Simulation summary

Q: What does r2SCAN meta-GGA give for a neutral phosphorus vacancy defect (site 3 of 4) in In8P4As3Sb (P3m1) (simulation box of 48 atoms)?
A: The mean outward displacement of first-shell atoms from the defect site is -0.317 Å and the greatest distance moved by any host atom is 0.618 Å.